DFT results

orthorhombic perovskite F₃NaZn (at 300 K) was studied in r²SCAN, where its phonon frequency at which cumulative κ_lat reaches 50% of the total equals 61 cm⁻¹ and its phonon frequency at which cumulative κ_lat reaches 90% of the total equals 318 cm⁻¹.